Computed values

Task: estimate the rev-vdW-DF2//r²SCAN+rVV10 result for the reaction Sr* + 2 F* + Hacac(g) → Sr vacancy + SrF(acac)(g) + HF(g) at a top Sr atom (originally bonded to 7 F) on SrF2(111) (1.29 nm² surface cell) (remark: r2SCAN+rVV10 missed its lab check on which materials etch).
Answer: overall reaction energy per atom removed 5.80 eV

Task: estimate the HSE06-D3(BJ)//r²SCAN+rVV10 result for the reaction Zn* + 2 F* + Ga(NMe2)3(g) → Zn vacancy + ZnF(NMe2)(g) + GaF(NMe2)2(g) at a top Zn atom (originally bonded to 4 F and 1 O) on fluorinated wurtzite ZnO(10-10) with 11.9 F/nm² (1.34 nm² surface cell) (remark: r2SCAN+rVV10 missed its lab check on which materials etch; the surface is metastable, as it has a lower form).
Answer: overall reaction energy per atom removed 2.46 eV

Q: What does ωB97M-V//r²SCAN+rVV10 give for the etch reaction HfF4(s) + 4 H2(g) → HfH4(g) + 4 HF(g) of HfF4 bulk phase (space group C2/c) (remark: only r2SCAN+rVV10 has a lab check's verdict)?
A: The overall reaction energy per atom removed is 11.78 eV.

Q: What does RPBE//r²SCAN+rVV10 give for the reaction Al* + 3 F* + 2 H2(g) → Al vacancy + AlH2F(g) + 2 HF(g) at a top Al atom (originally bonded to 4 F and 2 O) on amorphous AlOF (in a rebuilt form of the surface, 1.39 nm² cell) (remark: r2SCAN+rVV10 missed its lab check on which materials etch; one site of one small amorphous model)?
A: The overall reaction energy per atom removed is 6.13 eV.